Simulation summary

## Cd4Se3Te (space group P3m1), neutral Cd interstitial, 48-atom cell, from the pure elements
HSE results
remark: doubtful: it includes the strain energy of another functional's geometry
formation energy E_f: 1.92 eV

## Nb2In5 (space group P4/mbm), (100) surface, 10.0 Å film
PET-OMAD-S (machine-learned potential) results
E_surf: 1.38 J m⁻²

## Ir2Sc3Mg (space group No. 123)
HSE results
theoretical energy band gap: 0.00 eV

## Ti2NbCN2 (space group I4/mmm)
PET-MAD-S 1.6 (machine-learned potential) results
remark: without LO-TO splitting
top zone-centre optical mode: 589 1/cm

## Zn3Cd3Mg2O8 (space group No. 6), neutral oxygen vacancy (V_O) (site 2 of 8), 32-atom cell
r²SCAN+rVV10 results
theoretical largest energy gap near the Fermi level: 0.732 eV
theoretical energy gap between occupied and unoccupied states: 0.732 eV

## PdPt4Ti5 (space group No. 123), neutral titanium vacancy (V_Ti) (site 2 of 3), 40-atom cell, from the pure elements
GGA-PBEsol results
formation energy E_f: 2.47 eV

## Zn2HgMg2Te5 (space group No. 44), (100) face, 4.4 Å film
r²SCAN results
EA: 3.16 eV

## Ca2Sr2SiGe (space group No. 74)
r²SCAN+D3(BJ) results
remark: doubtful: it includes the strain energy of another functional's geometry
formation energy from the elements: -0.60 eV atom⁻¹

## AlGaIn2S6 (space group No. 15), (110) face, 8.3 Å film
r²SCAN+rVV10 results
E_surf: 0.66 J m⁻²

## CsCl-type RuSi (space group No. 221), scandium on the ruthenium site (Sc_Ru), 1 in 16
GGA-PBEsol results
N(E) within ~0.4 eV of EF: 0.337 states/eV per atom

## Hf2GeAs3 (space group No. 115), neutral arsenic vacancy (V_As) (5-fold site), 24-atom cell
HSE results
N(E) within ~0.4 eV of EF: 0.194 states/eV per atom

## Ge6SSe4Te (space group P3m1), neutral S-on-Se antisite (site 2 of 4), 36-atom cell, from the pure elements
LDA results
remark: doubtful: it includes the strain energy of another functional's geometry
formation energy E_f: -0.27 eV

## Co3Ir3MoW (space group No. 187), neutral iridium vacancy (V_Ir), 24-atom cell
OFR2 results
N(E) within ~0.4 eV of EF: 0.752 states/eV per atom
spin polarisation in the vicinity of the Fermi level: 1.85 %
largest atomic spin magnetic moment: 0.900 μ_B

## NiCoFe3 (space group No. 99), (110) face, 5.2 Å film
vdW-DF-C09 results
electron work function: 4.50 eV

## Ca3NiGa3 (space group P-1), Zr substituting for Ca (next to 6 Ga and 2 Ni), 1 in 12
LDA results
N(E) within ~0.4 eV of EF: 0.671 states/eV per atom

## MnGe2 (space group I4/mcm)
PBEsol+DMFT results
long-time d-shell moment in the paramagnet (maximum over sites): 1.460 μ_B
maximum equal-time d-shell moment: 2.369 μ_B
ratio of the quasiparticle effective mass to the band mass: 3.034

## NaAgZnCdIn2S6 (space group Pm)
r²SCAN0 results
theoretical energy band gap: 2.53 eV

## SnCdPbTe3 (space group No. 44)
PET-OMat-S (machine-learned potential) results
remark: without LO-TO splitting
top zone-centre optical mode: 109 1/cm

## MnB (space group Cmcm), (001) surface, 8.8 Å film
r²SCAN+rVV10 results
magnetization M: 1.14 μB per atom

## Ga2Cu2Y (space group No. 129)
GGA-PBEsol results
N(E) within ~0.2 eV of EF: 0.463 states/eV per atom

## Cu2BeI4 (space group No. 121), (101) face, 5.3 Å film
WC results
EA: 2.66 eV

## PbCa (space group No. 123)
GGA-PBEsol results
mean atomic volume: 28.7 Å³/atom

## Pb2Pu (space group No. 141), neutral plutonium interstitial (Pu_i), 24-atom cell
GGA-PBEsol results
remark: doubtful: the result may have an error that comes from the set-up or the analysis
maximum displacement of a host atom from its unrelaxed position: 1.113 angstrom

## antifluorite Mg2Ge (space group No. 225), bromine on the germanium site (Br_Ge), 1 in 16
r²SCAN results
theoretical energy gap between occupied and unoccupied states: 0.000 eV

## ZnAuPd6 (space group No. 123), neutral palladium vacancy (V_Pd) (next to 2 Au, 8 Pd and 2 Zn), 32-atom cell, from the pure elements
MACE-MPA-0 (machine-learned potential) results
formation energy E_f: 1.10 eV

## CsRbMgCrH6 (space group P3m1)
GGA-PBEsol results
remark: doubtful: two programs disagree under PBEsol
largest atomic spin magnetic moment: 1.498 μ_B

## Cs2MnBr6 (space group Fm-3m)
MACE-MPA-0 (machine-learned potential) results
formation energy from the elements: -1.37 eV atom⁻¹

## CrTe2I (space group C2/m), sheet, 1 layer
r²SCAN+rVV10 results
remark: doubtful: it includes the strain energy of another functional's geometry
formation energy from the elements: -0.40 eV atom⁻¹

## NiRu2PtGe4 (space group No. 6)
r²SCAN results
cell length a: 5.641 angstrom
lattice constant b: 3.254 angstrom
cell parameter along the c axis: 6.490 angstrom
angle β between the conventional lattice vectors a and c: 90.08 deg

## Cu2AuPd2 (space group No. 12), (001) face, 8.6 Å film
GGA-PBEsol results
electron work function: 4.75 eV

## ordered Cd0.8Zn0.2Te (space group No. 8), (010) face, 4.5 Å film
HSE results
average nearest-neighbor distance: 2.694 angstrom
slab thickness between the outermost nuclei: 2.978 angstrom
shortest interatomic distance: 2.577 angstrom

## In4Te2SeS (space group No. 160), antimony on the tellurium site (Sb_Te) (site 1 of 2), 1 in 8
SevenNet-0+D3(BJ) (machine-learned potential) results
energy of substitution: 0.99 eV